Ni2FeSbO6 in R3, rhombohedral was studied in r2SCAN+U, where its mean Bader charge (Ni) equals 1.33 e, its mean Bader charge (Fe) equals 1.96 e, its mean Bader charge (Sb) equals 3.03 e and its mean Bader charge (O) equals -1.27 e. YRhPdGe2 in P4/nmm, tetragonal was studied in DFT (r2SCAN), where its absorption of a small sphere in water (400 to 700 nm) equals 20 μm²/μm³ and its absorption of a small sphere in water (700 to 1350 nm) equals 5.5 μm²/μm³.